Sc$_{2}$Sn$_{2}$SeTe$_{4}$ (space group Cm, #8)
functional: DFT-PBEsol
average distance from the Sc site to its 6 nearest neighbors: 2.914 Å

GaScO$_{3}$ (space group C2/m, #12)
functional: DFT-PBE
average distance from the Sc site to its 6 nearest neighbors: 2.142 Å

AlGaSc$_{2}$O$_{6}$ (space group Cm, #8)
functional: DFT-PBEsol
average distance from the Sc site to its 6 nearest neighbors: 2.113 Å

ScSbSe$_{2}$Te (space group P2/m, #10)
functional: PBE+D3(BJ)
average distance from the Sc site to its 6 nearest neighbors: 2.831 Å